Q: What does r2SCAN+rVV10 give for the reaction O-H* + SiMe3(OMe) → O-SiMe2(OMe)* + CH4 (first ligand exchange) on low-cristobalite SiO2(101) with 4.9 single silanol groups per square nanometre (surface supercell of 1.63 nm²)?
A: The d(Si-O) of the new bond, product is 1.62 Å.

Task: estimate the r2SCAN+rVV10 result for the etch step (*Si)3SiH + H2O2(g) → (*Si)2SiH(OH) + *Si(OH) (H2O2 breaking the Si-Si back bond) on Si(111) capped by a monolayer of H, one on each topmost Si (cell area 1.15 nm²).
Answer: length of the new Si-O bond in the product (shorter of two) 1.69 Å and length of the new Si-O bond in the product (longer of two) 1.73 Å

Task: estimate the r2SCAN+rVV10 result for the reaction O-H* + SiCl4 → O-SiCl3* + HCl (first ligand exchange) on monoclinic HfO2(-111) ALD starting surface with 2.3 terminal hydroxyls and 2.3 bridging hydroxyls (OH) per nm² (surface supercell of 1.31 nm²).
Answer: d(Si-O) of the new bond, product 1.80 Å

Task: estimate the r2SCAN+rVV10 result for the reaction O-H* + Si2Cl6 → O-Si(SiCl3)Cl2* + HCl (first ligand exchange; SiCl3 = trichlorosilyl) on bixbyite In2O3(111) with a bridging hydroxyl coverage of 3.4 OH/nm² (surface supercell of 1.78 nm²) (remark: other bonds change too).
Answer: d(Si-O) of the new bond, product 1.57 Å

Q: What does r2SCAN+rVV10 give for the reaction O-SiH2I* + H2O → O-SiH2(OH)* + HI (co-reactant's ligand exchange; following O-H* + SiH2I2 → O-SiH2I* + HI; the grafted Si is bonded to one O of the surface) on amorphous InGaZnO4 with 6.9 OH per nm² (1.16 nm² cell) (remark: one patch of a glass that a learned potential made)?
A: The d(Si-O) of the new bond, product is 1.67 Å and the d(H-O) of the new bond, product is 0.97 Å.

Task: estimate the r2SCAN+rVV10 result for the reaction O-H* + SiMe2(NMe2)2 → O-SiMe2(NMe2)* + HNMe2 (SiMe2(NMe2)2 = bis(dimethylamino)dimethylsilane) on hydroxylated m-ZrO2(-111) with 4.5 bridging OH/nm² (supercell area of 1.33 nm²).
Answer: d(Si–O) of the new bond in the product 1.63 Å

Task: estimate the r2SCAN+rVV10 result for the reaction O-H* + SiMe2Cl2 → O-SiMe2Cl* + HCl (SiMe2Cl2 = dichlorodimethylsilane) on amorphous Al2O3 surface bearing 7.2 OH groups per nm² (supercell area of 1.11 nm²) (remark: one patch of a glass that a learned potential made; the slab has a lower form).
Answer: d(Si–O) of the new bond in the product 1.59 Å

Task: estimate the r2SCAN+rVV10 result for the etch step (*Ge)(*GeH)(*Si)Si(OH) + H2O(g) → (*GeH)(*Si)Si(OH)2 + *GeH (H2O breaking the Si-Ge back bond) on Si0.5Ge0.5(100) surface with OH on the Si atom and H on the Ge atom of every dimer, on alternating sides of the dimer row (silicon atom with starting bonds of 1.66 Å to oxygen, 2.36 Å to silicon and 2.39 and 2.47 Å to germanium, losing the 2.39 Å bond, 1.22 nm² simulation cell) (remark: one random arrangement of the alloy).
Answer: d(Si–O) of the new bond in the product 1.65 Å and d(Ge–H) of the new bond in the product 1.53 Å

Q: What does r2SCAN+rVV10 give for the etch step (*N)2(*NH)SiH + H2O(g) → (*N)2(*NH)Si(OH) + H2(g) (H2O replacing H) on β-Si3N4(0001) slab capped with 6.0 NH2/nm² and 6.0 NH/nm² (in-plane cell area of 1.50 nm²)?
A: The d(Si–O) of the new bond in the product is 1.64 Å.